Calculated properties

r2SCAN gives Na replacing Sr in BiSrBaAt [R3m, #160] (1/7 substitution) a net magnetic moment of the simulation cell (spin only) of 1 Bohr magnetons and a largest local spin magnetic moment μ_spin of 0.145 Bohr magnetons.

HISS+SOC predicts that the (10-10) surface of Ga2Co2Ge [P-3m1, #164] (3.4 Å thick film) (remark: doubtful: it includes the strain energy of another functional's geometry) has a surface energy σ of 1.8 J m⁻².

TPSS gives a neutral Mg vacancy in Bi2Mg2NaK [P4mm, #99] (calculated in a cell of 24 atoms) (remark: doubtful) a net magnetic moment of the simulation cell (spin only) of 0.222 Bohr magnetons and a largest local spin magnetic moment μ_spin of 0.046 Bohr magnetons.

r2SCAN gives a neutral Hf vacancy (site 2 of 4) in Hf7C3 [R-3m, #166] (calculated in a cell of 30 atoms) a density of electronic states g(E) within roughly 0.4 eV on either side of the Fermi level of 0.611 states/eV per atom.

rev-vdW-DF2 gives a sheet of SrGe2I6 [C2/m] (2 layers) an energy of cleavage of 0.2 J m⁻².

MS1 gives InAu5PdSb [Amm2, #38] a density of electronic states g(E) within roughly 0.4 eV on either side of the Fermi level of 0.324 states/eV per atom and a Pd6InSb–Au6InSb mixing energy (P-6m2 endmembers as reference) of -16.95 meV atom⁻¹.

r²SCAN+D4 predicts that the (110) surface of Cu2STe [I-42d, #122] (7.7 Å thick film) (remark: doubtful: it includes the strain energy of another functional's geometry) has a surface energy σ of 0.6 J m⁻².

OFR2 predicts that InPt9Ti2 [P4/mmm, #123] has a density of electronic states g(E) within roughly 0.4 eV on either side of the Fermi level of 0.414 states/eV per atom.

r2SCAN predicts that the (11-20) surface of Al3InN2P2 [P3m1, #156] (7.0 Å thick film) has a surface energy σ of 0.1 J m⁻².

MS1 gives Cu4SrAs2 [P42/mnm, #136] a density of electronic states g(E) within roughly 0.4 eV on either side of the Fermi level of 0.246 states/eV per atom.

HSE06 predicts that the (10-10) surface of Au4MgCa2Sr [R-3m, #166] (7.2 Å thick film) has an E_vac − EF of 2.6 eV.

PBEsol predicts that GaRbPH [P3m1, #156] has a B0 of 39 GPa.

r2SCAN predicts that Cd4SeS3 [Amm2, #38] has a mean atomic volume of 26 A^3/atom.

vdW-DF2 predicts that the (100) surface of SnAu2SrS4 [I222, #23] (12.9 Å thick film) has a computed smallest valence-to-conduction band gap at the same k-point of 1.440 eV.

r2SCAN predicts that the (100) surface of potassium monophosphide (KP) [P212121, #19] (6.0 Å thick film) has an average nearest-neighbour interatomic distance of 2.678 angstrom, a z_max − z_min of the slab's atomic positions of 5.403 angstrom and a smallest interatomic separation of 2.108 angstrom.

HSE06 gives the (11-20) surface of Al2In2BAs5 [R3m, #160] (8.0 Å thick film) (remark: doubtful: it includes the strain energy of another functional's geometry) a surface energy σ of 0.4 J m⁻².

SCAN+rVV10 gives a neutral Ta-on-Nb antisite (site 2 of 2) in TaNb2WS8 [R3m] (36-atom cell) a density of electronic states g(E) within roughly 0.4 eV on either side of the Fermi level of 0.501 states/eV per atom.

r2SCAN predicts that a neutral Se vacancy (next to 2 Cu and 2 Rh) in RhCu2Se4 [P2/m, #10] (calculated in a cell of 28 atoms) has a density of electronic states g(E) within roughly 0.4 eV on either side of the Fermi level of 0.411 states/eV per atom.

PET-OMAD-S (machine-learned potential) predicts that the (100) surface of Ca2MoO5 [C2] (12.9 Å film) has a surface energy σ of 1.0 J m⁻².

HSE06 gives the (001) surface of pyrite-type lead dioxide (8.1 Å thick film) (remark: doubtful: it includes the strain energy of another functional's geometry) a surface energy σ of 1.0 J m⁻².

HSE06 gives a slab model of the (10-10) surface of SnMn3 (ca. 9 Å thick) (remark: doubtful: the result may owe much to the strain of another method's geometry) an E_vac − EF of 4.4 eV.

RPA@r²SCAN predicts that V6AsP [Pm-3, #200] has a V3P–V3As mixing energy (Pm-3n endmembers as reference) of 14.24 meV atom⁻¹.

PBEsol+DMFT predicts that a slab model of the (001) surface of TiErGe (around 8 angstroms thick, outermost erbium swapped out for yttrium) has a long-time d-shell moment in the paramagnet (maximum over sites) of 0.384 Bohr magnetons, a maximum equal-time d-shell moment of 1.661 Bohr magnetons and a quasiparticle mass enhancement of 1.381.

TM gives δ-Al3Pd2 [P-3m1, #164] a density of electronic states g(E) within roughly 0.4 eV on either side of the Fermi level of 0.255 states/eV per atom.